DFT-r2SCAN predicts that ScHfNi<sub>2</sub> (Amm2) has an electrons per atom (filled shells, Sc 3d) of 1.9, a band centre from the Fermi level (filled shells, Sc 3d) of -2.12 eV, an electrons per atom (filled shells, Hf 5d) of 3.2, a band centre from the Fermi level (filled shells, Hf 5d) of -2.40 eV, an electrons per atom (filled shells, Ni 3d) of 8.8 and a band centre from the Fermi level (filled shells, Ni 3d) of -2.26 eV.
r2SCAN+U predicts that LaCoAsO<sub>6</sub> (C2) has an electrons per atom (filled shells, As 4s) of 0.6, a band centre from the valence band top (filled shells, As 4s) of -8.97 eV, an electrons per atom (filled shells, As 4p) of 1.1, a band centre from the valence band top (filled shells, As 4p) of -5.30 eV, an electrons per atom (filled shells, O 2p) of 4.8 and a band centre from the valence band top (filled shells, O 2p) of -2.65 eV.
DFT-r2SCAN predicts that TiTa<sub>2</sub>Pd (P4mm) has an electrons per atom (filled shells, Ti 3d) of 2.8, a band centre from the Fermi level (filled shells, Ti 3d) of -1.56 eV, an electrons per atom (filled shells, Ta 5d) of 4.0, a band centre from the Fermi level (filled shells, Ta 5d) of -2.12 eV, an electrons per atom (filled shells, Pd 4d) of 9.2 and a band centre from the Fermi level (filled shells, Pd 4d) of -4.06 eV.
DFT-r2SCAN predicts that Zr<sub>2</sub>NiN (Cmcm) has an electrons per atom (filled shells, Zr 4d) of 2.8, a band centre from the Fermi level (filled shells, Zr 4d) of -3.03 eV, an electrons per atom (filled shells, Ni 3d) of 8.8, a band centre from the Fermi level (filled shells, Ni 3d) of -2.55 eV, an electrons per atom (filled shells, N 2p) of 4.1 and a band centre from the Fermi level (filled shells, N 2p) of -5.02 eV.